Formula, Symmetry, Method, "Electronic mean free path ℓ at T = 300 K from r²SCAN, with any spin–orbit coupling correction included [nm]", "r2SCAN electron-phonon resistivity at 300 K, SOC-corrected where applicable [μΩ cm]"
LaNiIn4, Cmcm, "phonons alone in r²SCAN, at 300 K", 9.3, 23.14